First-principles data

DFT (PBEsol) predicts that TlAsP2Se6 (P21) has a d_avg (Se site to first-shell neighbours) of 2.248 angstrom.
r2SCAN meta-GGA gives Ag4SiCSe6 (Pm, no. 6) a d_avg (Se site to first-shell neighbours) of 2.125 angstrom.
HSE06 hybrid DFT predicts that lead tin zinc selenide (Pb2SnZnSe4) (Pm, no. 6) has a d_avg (Se site to first-shell neighbours) of 2.703 angstrom.
r2SCAN meta-GGA predicts that RuInSe4 (P21/c) has a d_avg (Se site to first-shell neighbours) of 2.579 angstrom.
HSE06 hybrid DFT predicts that SrAg2Se2 (C2/c) has a d_avg (Se site to first-shell neighbours) of 2.663 angstrom.
HSE06 hybrid DFT gives cesium lanthanum cadmium selenide (CsLaCdSe3) (Cmcm, no. 63) (constrained to the CsLaCdTe3 lattice) (remark: doubtful: the result may have an error that comes from the set-up or the analysis) a d_avg (Se site to first-shell neighbours) of 2.878 angstrom.
rVV10 gives C2N2Se4 (P2_1/c, no. 14) a d_avg (Se site to first-shell neighbours) of 2.212 angstrom.
HSE06 hybrid DFT gives magnesium lead zinc selenide (Mg2PbZnSe4) (Pm, no. 6) a d_avg (Se site to first-shell neighbours) of 2.632 angstrom.